{"formula": "Ag3 Nb1 S4", "sg": "No. 215", "xc": "r2SCAN", "bulk modulus [GPa]": 25}
{"formula": "Al2 Ca1 Hf1 O6", "sg": "No. 44", "xc": "SevenNet-l3i5 (machine-learned potential)", "remark": "without LO-TO splitting", "top optical phonon [cm-1]": 736}